crystal; case; method; Wiberg bond order from Cd to the ligand's phosphoryl O; lowest Wiberg bond order from Cd to water; highest Wiberg bond order from Cd to water
[Cd(H₂PO₄)(H₂O)₅]⁺ in aqueous solution; "octahedral, singlet, ligand bound by 1 phosphoryl O, protonated at phosphoryl O ×2; ligand, in any protonation state: phosphate"; ωB97M-V/SMD//B3LYP-D4 with no outer waters; 0.13; 0.10; 0.11